Relaxed structures from a DFT study of these cases:
- C on Si's site with added F near the interface of SiO2 on the polar faces of 4H-SiC
- C on Si's site near the interface of SiO2 on the polar faces of 4H-SiC

They can include metastable forms and reference structures, such as a clean host or a free molecule. Learned potentials proposed many of the starting structures, and made any amorphous part.

A periodic cell (C92FH8O63Si119, charge +3), relaxed in r2SCAN:
283
Lattice="11.0972 0 0 -0.4268 11.089 0 -0.8096 0.6209 25.9901" pbc="T T T"
C 4.054 4.652 0.479
C 4.92 1.653 0.62
C 3.165 7.641 0.602
C 10.841 0.126 0.736
C 7.952 1.056 0.705
C 1.876 2.398 0.732
C 7.026 3.905 0.749
C 0.962 5.316 0.698
C 6.153 6.879 0.672
C 8.271 9.039 0.677
C 2.308 10.575 0.728
C 10.003 3.065 0.759
C 9.176 6.08 0.789
C 0.175 8.303 0.776
C 5.294 9.832 0.756
Si 2.745 5.869 1.126
Si 3.616 2.917 1.193
Si 7.028 10.337 1.221
Si 1.449 0.676 1.338
Si 6.586 2.191 1.305
Si 0.595 3.594 1.346
Si 5.731 5.146 1.252
Si 7.847 7.334 1.314
Si 4.87 8.099 1.289
Si 1.887 8.833 1.3
Si 9.975 9.513 1.339
Si 4.022 11.06 1.318
Si 8.73 4.331 1.355
Si -0.233 6.599 1.4
Si 9.625 1.38 1.458
C 3.61 2.915 3.136
C 2.739 5.857 3.099
C 1.458 0.684 3.234
C 6.588 2.169 3.207
C 0.609 3.624 3.239
C 8.727 4.371 3.24
C 5.722 5.125 3.168
C 7.87 7.332 3.209
C 4.87 8.086 3.188
C 1.893 8.82 3.204
C 9.993 9.535 3.235
C 7.028 10.328 3.161
C 4.025 11.054 3.212
C 9.593 1.405 3.306
C -0.23 6.586 3.265
Si 6.165 0.449 3.805
Si 3.172 1.198 3.806
Si 5.3 3.401 3.8
Si 2.329 4.139 3.78
Si 7.43 5.608 3.816
Si 4.438 6.351 3.769
Si 1.486 7.086 3.811
Si 6.588 8.586 3.779
Si 3.594 9.322 3.806
Si 0.609 10.043 3.84
Si 0.202 1.912 3.885
Si 8.291 2.65 3.854
Si 10.437 4.859 3.858
Si 9.575 7.819 3.851
Si 8.723 10.768 3.852
C 6.164 0.439 5.722
C 3.167 1.195 5.732
C 5.303 3.392 5.72
C 2.333 4.136 5.709
C 7.433 5.612 5.726
C 4.441 6.348 5.696
C 1.482 7.088 5.726
C 6.586 8.582 5.7
C 3.594 9.322 5.722
C 0.193 1.913 5.777
C 8.29 2.65 5.754
C 10.434 4.865 5.754
C 9.576 7.824 5.752
C 0.611 10.046 5.754
C 8.728 10.776 5.756
Si 6.581 2.161 6.343
Si 8.721 4.381 6.347
Si 5.722 5.119 6.318
Si 2.746 5.851 6.336
Si -0.228 6.593 6.345
Si 7.861 7.34 6.322
Si 4.873 8.071 6.26
Si 1.89 8.813 6.343
Si 7.023 10.301 6.302
Si 4.018 11.055 6.293
Si 1.469 0.683 6.372
Si 9.575 1.42 6.358
Si 3.604 2.912 6.351
Si 0.63 3.644 6.352
Si 10.005 9.544 6.371
C 0.637 3.644 8.248
C 8.721 4.383 8.245
C 5.712 5.123 8.218
C 2.747 5.849 8.248
C -0.227 6.602 8.243
C 7.848 7.355 8.222
C 4.873 8.074 8.219
C 1.479 0.683 8.285
C 9.573 1.413 8.251
C 6.576 2.15 8.254
C 3.607 2.897 8.271
C 1.897 8.816 8.258
C 9.999 9.553 8.281
C 7.02 10.309 8.268
C 4.023 11.051 8.262
Si 5.304 9.805 8.496
Si 10.032 3.135 8.84
Si 6.987 3.886 8.825
Si 9.146 6.139 8.82
Si 6.155 6.837 8.819
Si 3.164 7.57 8.836
Si 7.875 0.96 8.897
Si 4.883 1.689 8.918
Si 1.901 2.421 8.908
Si 4.02 4.621 8.893
Si 1.037 5.363 8.891
Si 0.191 8.316 8.886
Si 8.288 9.057 8.88
Si 2.324 10.532 8.887
Si -0.667 11.287 8.893
C 10.041 3.138 10.713
C 6.973 3.88 10.69
C 9.103 6.179 10.687
C 6.033 6.842 10.725
C 3.271 7.523 10.741
C 7.89 0.97 10.834
C 1.9 2.428 10.827
C 4.017 4.613 10.82
C 1.028 5.37 10.815
C 0.229 8.318 10.796
C 8.244 9.083 10.799
C 2.387 10.527 10.798
C -0.661 11.296 10.798
C 4.882 1.688 10.875
F 5.416 10.197 10.952
Si 8.717 4.396 11.117
C 4.739 7.544 11.229
Si 1.472 0.706 11.417
Si 5.736 5.082 11.403
Si -0.28 6.593 11.407
Si 7.798 7.345 11.416
Si 1.961 8.802 11.431
Si 10.035 9.569 11.406
Si 9.615 1.479 11.467
Si 6.612 2.213 11.474
Si 3.575 2.936 11.514
Si 0.594 3.65 11.461
Si 2.741 5.827 11.456
Si 7.186 10.395 11.538
Si 3.922 11.168 11.575
C 4.881 8.004 12.425
C 8.728 4.384 12.844
C 1.483 0.709 13.27
C 5.802 5.125 13.297
C -0.291 6.573 13.31
C 7.867 7.323 13.328
C 1.909 8.826 13.315
C 10.018 9.591 13.27
C 9.594 1.496 13.447
C 6.625 2.218 13.398
C 0.561 3.663 13.415
C 2.783 5.901 13.37
C 7.022 10.325 13.373
C 4.031 11.02 13.434
C 3.578 2.959 13.479
Si 7.629 5.468 13.843
C 4.934 8.087 13.769
Si 8.363 2.925 13.915
Si 10.191 4.83 13.874
Si 1.415 7.1 13.93
Si 9.6 7.852 13.878
Si 0.617 10.082 13.898
Si 6.179 0.499 14.027
Si 3.142 1.208 14.004
Si 0.237 1.916 14.021
Si 5.346 3.439 13.999
Si 8.775 10.832 13.981
Si 2.231 4.231 14.073
Si 4.524 6.245 14.064
Si 6.752 8.608 14.121
Si 3.475 9.335 14.197
C 8.72 4.445 15.178
H 1.267 7.179 15.377
O 9.579 7.997 15.503
O 0.659 10.243 15.535
O 6.043 0.459 15.621
O 2.964 1.025 15.618
O 5.522 3.595 15.623
O 8.793 10.572 15.599
O 0.463 1.698 15.665
O 1.979 4.514 15.674
O 4.764 6.081 15.659
O 7.068 8.642 15.717
O 3.236 9.017 15.764
Si 8.588 9.072 16.229
Si 1.529 0.561 16.269
H 8.703 4.479 16.265
Si 5.171 4.827 16.626
O 2.45 6.731 17.129
Si 6.221 0.792 17.203
H 10.456 1.916 17.184
Si 2.377 5.111 17.153
Si 3.043 8.24 17.227
O 7.47 1.805 17.311
O 3.837 4.484 17.453
O 6.258 5.22 17.729
O 4.894 1.529 17.773
O 4.54 8.198 17.798
O 8.857 9.009 17.78
O 6.058 10.437 17.892
O 1.236 11.49 17.851
O 10.024 1.558 17.968
O 2.033 9.072 18.157
O 1.457 4.548 18.345
Si 8.612 2.183 18.408
O 8.725 3.806 18.519
O 8.951 6.511 18.714
Si 5.576 9.087 18.665
Si 8.413 8.015 18.993
O 6.8 8.1 19.014
Si 1.446 10.33 19.01
Si 4.536 2.226 19.208
O 2.966 2.582 19.316
Si 5.886 5.038 19.35
O 5.45 3.498 19.529
Si 8.718 5.102 19.504
Si 1.854 3.685 19.69
O 0.013 10.064 19.676
O 8.144 1.464 19.776
H 4.849 5.97 19.781
O 4.83 9.536 20.003
O 0.506 2.976 20.233
O 7.253 5.243 20.182
O 2.483 10.662 20.218
O 4.963 1.133 20.302
O 9.025 8.608 20.345
O 9.833 4.899 20.64
Si 4.041 10.747 20.709
O 2.411 4.668 20.876
Si 10.065 9.732 20.868
Si 8.64 1.2 21.293
Si -0.53 3.62 21.32
O 9.231 11.027 21.347
O 9.47 2.525 21.735
O 1.039 6.729 21.74
O -0.224 9.072 22.102
O 7.32 0.954 22.21
Si 1.634 5.279 22.172
O 4.51 10.652 22.252
O 0.4 4.245 22.514
Si 0.186 7.663 22.752
Si 5.609 11.533 23.075
O 9.952 6.824 23.184
O 2.525 5.553 23.495
O 5.205 1.584 23.827
O 1.13 7.925 24.05
O 8.816 4.482 24.078
O 4.092 3.72 24.196
O 3.933 8.196 24.246
O 6.677 8.261 24.25
O 2.601 1.606 24.344
O 9.76 2.051 24.296
O 5.084 6.002 24.293
O 2.385 10.132 24.309
O 8.705 10.386 24.31
O 6.156 10.676 24.32
O -0.01 11.248 24.307
Si 9.578 5.897 24.443
Si 3.675 5.199 24.575
Si 4.054 2.226 24.721
Si 2.437 8.576 24.735
Si 5.321 7.529 24.785
Si 7.315 9.681 24.808
Si 1.489 11.334 24.867
Si 9.624 11.641 24.853
Si 8.788 3.141 25.012
O 7.437 2.158 25.302
O -0.107 5.67 25.264
O 8.544 6.787 25.336
H 0.983 3.031 25.626
H 6.25 4.516 25.643
H -0.657 8.875 25.67
H 4.45 10.462 25.652

A periodic cell (C92FH8O63Si119, charge +2, net moment 1 μB), relaxed in r2SCAN:
283
Lattice="11.0972 0 0 -0.4268 11.089 0 -0.8096 0.6209 25.9901" pbc="T T T"
C 4.056 4.648 0.479
C 4.921 1.65 0.622
C 3.167 7.637 0.603
C 10.844 0.122 0.737
C 7.955 1.052 0.705
C 1.878 2.393 0.733
C 7.028 3.901 0.748
C 0.965 5.312 0.699
C 6.155 6.875 0.672
C 8.272 9.036 0.677
C 2.311 10.57 0.73
C 10.007 3.061 0.76
C 9.178 6.076 0.789
C 0.177 8.299 0.776
C 5.297 9.829 0.755
Si 2.747 5.865 1.132
Si 3.618 2.913 1.197
Si 7.03 10.333 1.226
Si 1.452 0.671 1.343
Si 6.589 2.186 1.308
Si 5.733 5.141 1.255
Si 7.85 7.33 1.317
Si 4.873 8.095 1.293
Si 1.889 8.829 1.305
Si 9.978 9.509 1.342
Si 4.026 11.056 1.322
Si 0.598 3.59 1.35
Si 8.733 4.326 1.358
Si -0.231 6.595 1.403
Si 9.628 1.375 1.462
C 3.612 2.91 3.135
C 2.742 5.852 3.099
C 1.461 0.679 3.235
C 6.591 2.163 3.205
C 0.612 3.619 3.239
C 8.731 4.366 3.239
C 5.725 5.12 3.166
C 7.873 7.328 3.208
C 4.873 8.082 3.187
C 1.896 8.815 3.204
C 9.996 9.531 3.234
C 7.031 10.323 3.162
C 4.029 11.049 3.212
C 9.597 1.4 3.307
C -0.227 6.581 3.265
Si 6.168 0.443 3.811
Si 3.175 1.192 3.812
Si 5.304 3.394 3.802
Si 2.333 4.134 3.785
Si 7.434 5.603 3.818
Si 4.441 6.346 3.774
Si 1.489 7.081 3.817
Si 6.591 8.581 3.784
Si 3.597 9.318 3.812
Si 0.612 10.037 3.846
Si 0.205 1.907 3.89
Si 8.294 2.644 3.858
Si 10.44 4.854 3.862
Si 9.579 7.814 3.855
Si 8.726 10.763 3.857
C 6.167 0.432 5.722
C 3.171 1.188 5.732
C 5.307 3.383 5.714
C 2.336 4.13 5.707
C 7.437 5.606 5.721
C 4.445 6.342 5.692
C 1.486 7.083 5.726
C 9.582 7.819 5.749
C 6.589 8.577 5.698
C 3.598 9.316 5.721
C 0.196 1.907 5.778
C 8.293 2.644 5.753
C 10.438 4.861 5.753
C 0.615 10.04 5.756
C 8.73 10.77 5.757
Si 6.584 2.155 6.348
Si 5.726 5.11 6.316
Si 2.75 5.845 6.342
Si 7.866 7.335 6.324
Si 4.876 8.066 6.27
Si 7.025 10.294 6.312
Si 4.022 11.048 6.304
Si 1.473 0.677 6.379
Si 9.577 1.414 6.365
Si 3.607 2.906 6.355
Si 0.634 3.639 6.357
Si 8.724 4.376 6.351
Si -0.223 6.588 6.35
Si 1.896 8.807 6.353
Si 10.008 9.538 6.378
C 0.64 3.64 8.247
C 8.725 4.378 8.242
C 5.716 5.111 8.2
C 2.752 5.843 8.243
C -0.222 6.598 8.241
C 7.855 7.349 8.212
C 4.878 8.066 8.212
C 1.483 0.677 8.286
C 9.575 1.407 8.252
C 6.58 2.142 8.254
C 3.61 2.891 8.269
C 1.905 8.809 8.26
C 10.002 9.547 8.282
C 7.022 10.302 8.267
C 4.028 11.043 8.263
Si 5.308 9.794 8.517
Si 10.035 3.131 8.843
Si 6.99 3.881 8.825
Si 9.15 6.136 8.824
Si 6.161 6.821 8.815
Si 7.877 0.952 8.907
Si 4.886 1.683 8.925
Si 1.905 2.416 8.912
Si 4.026 4.618 8.893
Si 1.044 5.36 8.895
Si 3.174 7.559 8.859
Si 0.199 8.312 8.894
Si 8.29 9.048 8.888
Si 2.329 10.525 8.896
Si -0.664 11.281 8.898
C 10.044 3.137 10.712
C 6.976 3.879 10.686
C 9.105 6.181 10.684
C 6.034 6.84 10.686
C 3.303 7.525 10.748
C 7.891 0.962 10.838
C 1.903 2.427 10.825
C 4.022 4.614 10.814
C 1.036 5.371 10.813
C 0.239 8.317 10.797
C 8.245 9.078 10.8
C 2.389 10.527 10.801
C -0.659 11.294 10.797
C 4.883 1.688 10.874
F 5.415 10.223 10.909
Si 8.719 4.399 11.114
C 4.78 7.574 11.256
Si 1.476 0.703 11.419
Si 5.741 5.103 11.393
Si -0.277 6.593 11.405
Si 7.773 7.342 11.42
Si 1.989 8.791 11.441
Si 10.037 9.564 11.407
Si 9.615 1.476 11.469
Si 6.613 2.214 11.473
Si 3.58 2.941 11.511
Si 0.599 3.654 11.461
Si 2.759 5.845 11.452
Si 7.178 10.379 11.554
Si 3.923 11.165 11.586
C 5.04 8.082 12.434
C 8.731 4.386 12.84
C 1.483 0.713 13.27
C 5.802 5.147 13.29
C -0.289 6.574 13.306
C 7.868 7.322 13.336
C 1.91 8.831 13.321
C 10.018 9.594 13.267
C 9.595 1.499 13.443
C 6.623 2.227 13.394
C 0.567 3.669 13.414
C 2.791 5.913 13.361
C 7.021 10.325 13.388
C 4.025 11.028 13.438
C 3.579 2.968 13.473
Si 7.63 5.477 13.835
C 4.913 8.154 13.842
Si 8.362 2.929 13.907
Si 10.193 4.835 13.867
Si 1.42 7.105 13.919
Si 9.597 7.852 13.872
Si 0.62 10.081 13.894
Si 6.175 0.501 14.019
Si 3.148 1.213 13.998
Si 0.238 1.921 14.017
Si 5.345 3.461 13.986
Si 4.535 6.314 14.043
Si 8.77 10.832 13.977
Si 2.242 4.247 14.063
Si 6.709 8.585 14.148
Si 3.491 9.306 14.226
C 8.722 4.445 15.171
H 1.273 7.169 15.367
O 9.611 8.007 15.5
O 0.644 10.256 15.533
O 6.043 0.481 15.619
O 2.958 1.048 15.616
O 5.517 3.604 15.616
O 4.744 6.088 15.647
O 8.816 10.587 15.599
O 0.455 1.705 15.667
O 1.987 4.524 15.669
O 7.107 8.649 15.74
O 3.162 9.089 15.812
Si 8.618 9.084 16.222
Si 1.528 0.567 16.259
H 8.706 4.479 16.258
Si 5.164 4.844 16.605
H 10.425 1.87 17.136
Si 2.382 5.129 17.142
O 2.444 6.747 17.138
Si 6.216 0.813 17.193
Si 3.02 8.267 17.233
O 7.463 1.829 17.318
O 3.839 4.5 17.456
O 6.256 5.229 17.714
O 4.89 1.55 17.77
O 4.525 8.223 17.798
O 8.894 9.027 17.779
O 1.24 11.488 17.846
O 6.054 10.464 17.894
O 10.023 1.576 17.962
O 2.012 9.055 18.212
O 1.459 4.563 18.338
Si 8.613 2.199 18.404
O 8.727 3.821 18.528
Si 5.574 9.107 18.649
O 8.954 6.53 18.717
Si 8.42 8.04 18.979
O 6.806 8.126 18.993
Si 1.442 10.343 19.017
Si 4.535 2.245 19.203
O 2.963 2.594 19.322
Si 5.879 5.057 19.329
O 5.445 3.519 19.531
Si 8.711 5.122 19.503
Si 1.852 3.703 19.68
O 0.011 10.103 19.699
O 8.155 1.481 19.779
H 4.844 5.992 19.76
O 4.84 9.555 20.001
O 0.501 3 20.228
O 7.242 5.266 20.171
O 2.486 10.687 20.222
O 4.968 1.153 20.3
O 9.019 8.628 20.343
O 9.82 4.918 20.649
Si 4.047 10.765 20.7
O 2.41 4.681 20.873
Si 10.058 9.747 20.875
Si 8.641 1.217 21.296
Si -0.534 3.64 21.316
O 9.222 11.039 21.367
O 9.474 2.539 21.74
O 1.039 6.741 21.742
O -0.237 9.077 22.11
O 7.319 0.977 22.213
Si 1.635 5.29 22.169
O 4.512 10.669 22.247
O 0.398 4.26 22.512
Si 0.182 7.669 22.754
Si 5.611 11.542 23.073
O 9.952 6.823 23.187
O 2.527 5.56 23.494
O 5.21 1.586 23.837
O 8.821 4.477 24.078
O 1.127 7.929 24.052
O 4.082 3.718 24.194
O 3.932 8.191 24.247
O 2.603 1.601 24.346
O 9.766 2.046 24.297
O 5.085 5.998 24.293
O 6.676 8.259 24.251
O 2.389 10.129 24.312
O 8.708 10.383 24.312
O 6.16 10.674 24.31
O -0.007 11.242 24.309
Si 9.582 5.893 24.445
Si 3.673 5.199 24.577
Si 4.053 2.225 24.726
Si 2.438 8.573 24.739
Si 5.321 7.525 24.787
Si 7.315 9.679 24.809
Si 1.492 11.329 24.871
Si 9.628 11.636 24.856
Si 8.794 3.136 25.015
O 7.444 2.152 25.302
O -0.104 5.668 25.265
O 8.544 6.78 25.335
H 0.985 3.026 25.627
H 6.253 4.512 25.643
H -0.654 8.871 25.671
H 4.454 10.46 25.652

A periodic cell (C92FH8O63Si119, charge +2, net moment 1 μB), relaxed in r2SCAN:
283
Lattice="11.0972 0 0 -0.4268 11.089 0 -0.8096 0.6209 25.9901" pbc="T T T"
C 4.055 4.649 0.479
C 4.921 1.651 0.622
C 3.166 7.638 0.603
C 10.843 0.123 0.737
C 7.954 1.053 0.706
C 1.877 2.395 0.732
C 7.027 3.901 0.748
C 0.964 5.313 0.699
C 6.154 6.875 0.672
C 8.271 9.036 0.677
C 2.309 10.571 0.729
C 10.005 3.062 0.759
C 9.176 6.076 0.789
C 0.175 8.3 0.776
C 5.296 9.829 0.755
Si 2.746 5.866 1.131
Si 3.617 2.914 1.197
Si 7.029 10.334 1.226
Si 1.451 0.673 1.342
Si 6.588 2.187 1.308
Si 0.596 3.591 1.349
Si 5.732 5.142 1.255
Si 7.849 7.331 1.317
Si 4.872 8.096 1.292
Si 1.888 8.829 1.304
Si 9.976 9.51 1.342
Si 4.024 11.057 1.321
Si 8.732 4.327 1.358
Si -0.233 6.596 1.403
Si 9.627 1.377 1.461
C 3.612 2.91 3.135
C 2.741 5.853 3.098
C 1.46 0.68 3.233
C 6.59 2.164 3.206
C 0.61 3.62 3.238
C 8.729 4.367 3.24
C 5.723 5.121 3.167
C 7.871 7.329 3.208
C 4.872 8.083 3.187
C 1.894 8.816 3.203
C 9.994 9.531 3.234
C 7.03 10.324 3.162
C 4.027 11.05 3.211
C 9.595 1.401 3.306
C -0.229 6.582 3.264
Si 6.166 0.444 3.811
Si 3.174 1.193 3.811
Si 5.302 3.396 3.803
Si 2.331 4.134 3.783
Si 7.432 5.604 3.819
Si 4.44 6.347 3.774
Si 1.488 7.082 3.815
Si 6.59 8.582 3.784
Si 3.596 9.318 3.811
Si 0.61 10.039 3.844
Si 0.203 1.907 3.889
Si 8.293 2.645 3.858
Si 10.438 4.855 3.862
Si 9.577 7.815 3.855
Si 8.724 10.764 3.857
C 6.166 0.433 5.722
C 3.17 1.189 5.731
C 5.306 3.386 5.716
C 2.335 4.129 5.704
C 7.435 5.607 5.723
C 4.444 6.343 5.692
C 1.484 7.084 5.723
C 6.588 8.578 5.699
C 3.597 9.317 5.72
C 0.196 1.907 5.777
C 8.292 2.645 5.754
C 10.437 4.861 5.752
C 9.578 7.82 5.75
C 0.612 10.042 5.752
C 8.729 10.771 5.757
Si 6.583 2.156 6.349
Si 5.724 5.114 6.321
Si 2.748 5.843 6.337
Si -0.225 6.589 6.349
Si 7.862 7.336 6.328
Si 4.875 8.067 6.27
Si 1.893 8.809 6.348
Si 7.024 10.296 6.312
Si 4.021 11.048 6.303
Si 1.472 0.678 6.378
Si 9.576 1.415 6.364
Si 3.606 2.906 6.355
Si 0.633 3.639 6.356
Si 8.723 4.377 6.351
Si 10.007 9.539 6.377
C 0.64 3.639 8.245
C 8.724 4.379 8.242
C 5.714 5.117 8.208
C 2.748 5.839 8.234
C -0.224 6.598 8.241
C 7.849 7.351 8.219
C 4.876 8.068 8.212
C 1.484 0.677 8.285
C 9.575 1.408 8.251
C 6.579 2.145 8.255
C 3.61 2.891 8.269
C 1.9 8.811 8.252
C 10.001 9.549 8.281
C 7.021 10.304 8.267
C 4.028 11.044 8.262
Si 5.307 9.795 8.518
Si 10.035 3.132 8.843
Si 6.988 3.884 8.828
Si 9.148 6.138 8.824
Si 6.155 6.827 8.833
Si 3.166 7.558 8.839
Si 7.878 0.955 8.906
Si 4.886 1.682 8.926
Si 1.905 2.416 8.911
Si 4.024 4.618 8.893
Si 1.042 5.36 8.892
Si 0.198 8.313 8.892
Si 8.29 9.051 8.888
Si 2.329 10.524 8.895
Si -0.664 11.282 8.897
C 10.046 3.139 10.711
C 6.975 3.883 10.689
C 9.104 6.182 10.685
C 6.025 6.854 10.718
C 3.289 7.517 10.714
C 7.897 0.969 10.837
C 1.905 2.426 10.825
C 4.023 4.612 10.814
C 1.035 5.37 10.81
C 0.239 8.318 10.795
C 8.25 9.083 10.799
C 2.392 10.522 10.8
C -0.656 11.295 10.797
C 4.886 1.68 10.876
F 5.446 10.216 10.903
Si 8.719 4.4 11.114
C 4.752 7.58 11.256
Si 1.48 0.701 11.419
Si 5.739 5.105 11.399
Si 2.757 5.844 11.446
Si -0.275 6.594 11.404
Si 7.779 7.347 11.419
Si 1.993 8.785 11.439
Si 10.042 9.565 11.405
Si 9.62 1.479 11.468
Si 6.614 2.215 11.473
Si 3.583 2.937 11.512
Si 0.601 3.653 11.459
Si 7.185 10.388 11.547
Si 3.925 11.154 11.592
C 4.811 8.141 12.436
C 8.734 4.386 12.839
C 1.489 0.712 13.271
C 5.806 5.146 13.293
C -0.286 6.574 13.304
C 7.873 7.326 13.33
C 1.916 8.827 13.324
C 10.024 9.595 13.265
C 9.6 1.5 13.443
C 6.626 2.227 13.395
C 0.571 3.669 13.413
C 2.795 5.914 13.358
C 7.027 10.325 13.382
C 4.03 11.027 13.444
C 3.582 2.966 13.473
Si 7.633 5.478 13.834
C 4.94 8.149 13.846
Si 8.366 2.929 13.908
Si 10.197 4.835 13.866
Si 1.424 7.104 13.92
Si 9.604 7.854 13.869
Si 0.627 10.078 13.895
Si 6.179 0.5 14.019
Si 3.153 1.211 14.001
Si 0.243 1.92 14.017
Si 5.348 3.459 13.989
Si 4.543 6.313 14.045
Si 8.776 10.833 13.974
Si 2.246 4.248 14.061
Si 6.725 8.587 14.145
Si 3.504 9.298 14.233
C 8.726 4.448 15.171
H 1.275 7.162 15.368
O 9.613 8.006 15.497
O 0.645 10.256 15.533
O 6.053 0.479 15.619
O 2.961 1.047 15.618
O 5.52 3.601 15.618
O 4.747 6.086 15.649
O 8.819 10.586 15.596
O 0.458 1.704 15.667
O 1.992 4.524 15.668
O 7.11 8.649 15.738
O 3.157 9.088 15.817
Si 8.623 9.084 16.22
Si 1.531 0.566 16.26
H 8.71 4.482 16.257
Si 5.166 4.841 16.607
H 10.429 1.869 17.137
Si 2.384 5.126 17.142
O 2.445 6.744 17.142
Si 6.22 0.813 17.194
Si 3.018 8.264 17.237
O 7.467 1.828 17.319
O 3.841 4.497 17.458
O 6.259 5.226 17.716
O 4.894 1.552 17.769
O 4.525 8.222 17.801
O 8.898 9.026 17.777
O 1.243 11.485 17.846
O 6.054 10.463 17.895
O 10.027 1.574 17.963
O 2.011 9.05 18.218
O 1.46 4.558 18.336
Si 8.617 2.199 18.404
O 8.731 3.821 18.526
O 8.957 6.529 18.717
Si 5.575 9.105 18.65
Si 8.422 8.04 18.979
O 6.808 8.125 18.991
Si 1.444 10.342 19.019
Si 4.538 2.244 19.203
O 2.965 2.591 19.323
Si 5.882 5.055 19.331
O 5.445 3.518 19.536
Si 8.714 5.122 19.502
Si 1.854 3.7 19.68
O 0.011 10.106 19.701
O 8.157 1.482 19.779
H 4.849 5.992 19.762
O 4.842 9.552 20.003
O 0.503 2.998 20.23
O 7.246 5.264 20.172
O 2.488 10.685 20.224
O 4.971 1.15 20.297
O 9.02 8.629 20.342
O 9.823 4.918 20.648
Si 4.049 10.763 20.701
O 2.41 4.681 20.872
Si 10.058 9.748 20.876
Si 8.642 1.218 21.296
Si -0.532 3.639 21.317
O 9.222 11.039 21.369
O 9.475 2.54 21.741
O 1.039 6.741 21.741
O -0.237 9.077 22.111
O 7.319 0.978 22.214
Si 1.636 5.29 22.168
O 4.513 10.669 22.247
O 0.4 4.259 22.512
Si 0.181 7.669 22.754
Si 5.611 11.543 23.073
O 9.951 6.823 23.186
O 2.528 5.561 23.492
O 5.209 1.587 23.836
O 8.82 4.478 24.078
O 1.127 7.928 24.052
O 4.082 3.719 24.195
O 3.932 8.191 24.247
O 2.602 1.602 24.345
O 9.764 2.047 24.297
O 5.085 5.999 24.293
O 6.675 8.261 24.25
O 2.387 10.13 24.311
O 8.707 10.383 24.312
O 6.16 10.676 24.311
O -0.008 11.244 24.308
Si 9.58 5.894 24.445
Si 3.673 5.199 24.576
Si 4.053 2.226 24.726
Si 2.437 8.574 24.739
Si 5.32 7.526 24.787
Si 7.315 9.68 24.809
Si 1.491 11.33 24.87
Si 9.626 11.638 24.856
Si 8.792 3.137 25.015
O 7.442 2.154 25.302
O -0.105 5.669 25.264
O 8.542 6.781 25.334
H 0.985 3.027 25.626
H 6.252 4.512 25.643
H -0.656 8.872 25.67
H 4.453 10.46 25.652
